gaseous Rh(allyl)2, name: bis(allyl)rhodium
functional: ωB97M-V//ωB97X-D3(BJ)
Rh 4d character of the added electron's orbital in the geometry-optimised anion: 82 %
Rh 5s character of the added electron's orbital in the geometry-optimised anion: 8 %
C 2p character of the added electron's orbital in the geometry-optimised anion: 8 %
RMS radius of the excess-electron orbital in the relaxed anion: 1.3 Å

gaseous RhI3, name: rhodium triiodide
functional: ωB97M-V//ωB97X-D3(BJ)
remark: a ground state's spin is unsure
Rh 4d character of the added electron's orbital in the geometry-optimised anion: 67 %
I 5p character of the added electron's orbital in the geometry-optimised anion: 33 %
RMS radius of the excess-electron orbital in the relaxed anion: 1.9 Å